Y3Mg3PtCuZn (P-6) / DFT (r2SCAN) / plasma frequency ωp 3.74 eV / root-mean-square Fermi velocity 3.88 ×10⁵ m/s / product of electrical resistivity ρ and carrier mean free path λ 15.6 ×10⁻¹⁶ Ω m² / lowest plasma frequency ωp 3.26 eV / maximum Drude plasma frequency 4.54 eV / ρ0λ along the best axis 9.69 ×10⁻¹⁶ Ω m²
Hf4BCS2 (P2/m) / DFT (r2SCAN) / plasma frequency ωp 4.33 eV / root-mean-square Fermi velocity 6.27 ×10⁵ m/s / product of electrical resistivity ρ and carrier mean free path λ 17.6 ×10⁻¹⁶ Ω m² / lowest plasma frequency ωp 2.41 eV / maximum Drude plasma frequency 5.18 eV / ρ0λ along the best axis 12.7 ×10⁻¹⁶ Ω m²
Sc4Ir3Al16 (P4/mmm) / DFT (r2SCAN) / plasma frequency ωp 2.77 eV / root-mean-square Fermi velocity 5.07 ×10⁵ m/s / product of electrical resistivity ρ and carrier mean free path λ 35.6 ×10⁻¹⁶ Ω m² / lowest plasma frequency ωp 1.96 eV / maximum Drude plasma frequency 3.09 eV / ρ0λ along the best axis 30.3 ×10⁻¹⁶ Ω m²
CoZrSi3 (Cmmm) / DFT (r2SCAN) / plasma frequency ωp 3.57 eV / root-mean-square Fermi velocity 4.92 ×10⁵ m/s / product of electrical resistivity ρ and carrier mean free path λ 20.3 ×10⁻¹⁶ Ω m² / lowest plasma frequency ωp 2.23 eV / maximum Drude plasma frequency 4.22 eV / ρ0λ along the best axis 14.5 ×10⁻¹⁶ Ω m²
AuMg5 (Cmcm) / DFT (r2SCAN) / plasma frequency ωp 5.98 eV / root-mean-square Fermi velocity 8.71 ×10⁵ m/s / product of electrical resistivity ρ and carrier mean free path λ 12.8 ×10⁻¹⁶ Ω m² / lowest plasma frequency ωp 5.26 eV / maximum Drude plasma frequency 6.76 eV / ρ0λ along the best axis 10.3 ×10⁻¹⁶ Ω m²
Cu6InAl (Pmm2) / DFT (r2SCAN) / plasma frequency ωp 8.02 eV / root-mean-square Fermi velocity 10.1 ×10⁵ m/s / product of electrical resistivity ρ and carrier mean free path λ 8.07 ×10⁻¹⁶ Ω m² / lowest plasma frequency ωp 7.44 eV / maximum Drude plasma frequency 8.71 eV / ρ0λ along the best axis 7.26 ×10⁻¹⁶ Ω m²
PtPdMg6 (R-3m) / DFT (r2SCAN) / plasma frequency ωp 6.90 eV / root-mean-square Fermi velocity 9.96 ×10⁵ m/s / product of electrical resistivity ρ and carrier mean free path λ 10.7 ×10⁻¹⁶ Ω m² / lowest plasma frequency ωp 6.56 eV / maximum Drude plasma frequency 7.07 eV / ρ0λ along the best axis 10.1 ×10⁻¹⁶ Ω m²
Mo6YSe4S4 (P1) / DFT (r2SCAN) / plasma frequency ωp 1.16 eV / root-mean-square Fermi velocity 1.38 ×10⁵ m/s / product of electrical resistivity ρ and carrier mean free path λ 53.7 ×10⁻¹⁶ Ω m² / lowest plasma frequency ωp 0.80 eV / maximum Drude plasma frequency 1.56 eV / ρ0λ along the best axis 29.6 ×10⁻¹⁶ Ω m²
AlNa2K3F9 (P-3m1) / DFT (r2SCAN) / plasma frequency ωp 0.70 eV / root-mean-square Fermi velocity 1.00 ×10⁵ m/s / product of electrical resistivity ρ and carrier mean free path λ 123 ×10⁻¹⁶ Ω m² / lowest plasma frequency ωp 0.02 eV / maximum Drude plasma frequency 0.85 eV / ρ0λ along the best axis 82.0 ×10⁻¹⁶ Ω m²
Ca2RhPt2 (Immm) / DFT (r2SCAN) / plasma frequency ωp 3.78 eV / root-mean-square Fermi velocity 5.92 ×10⁵ m/s / product of electrical resistivity ρ and carrier mean free path λ 22.9 ×10⁻¹⁶ Ω m² / lowest plasma frequency ωp 1.62 eV / maximum Drude plasma frequency 4.49 eV / ρ0λ along the best axis 15.6 ×10⁻¹⁶ Ω m²
SnPd5 (Cmme) / DFT (r2SCAN) / plasma frequency ωp 3.72 eV / root-mean-square Fermi velocity 4.20 ×10⁵ m/s / product of electrical resistivity ρ and carrier mean free path λ 17.1 ×10⁻¹⁶ Ω m² / lowest plasma frequency ωp 3.62 eV / maximum Drude plasma frequency 3.87 eV / ρ0λ along the best axis 16.2 ×10⁻¹⁶ Ω m²
Ag2Pt7Ba3 (R-3m) / DFT (r2SCAN) / plasma frequency ωp 2.68 eV / root-mean-square Fermi velocity 3.72 ×10⁵ m/s / product of electrical resistivity ρ and carrier mean free path λ 27.8 ×10⁻¹⁶ Ω m² / lowest plasma frequency ωp 1.91 eV / maximum Drude plasma frequency 2.99 eV / ρ0λ along the best axis 23.3 ×10⁻¹⁶ Ω m²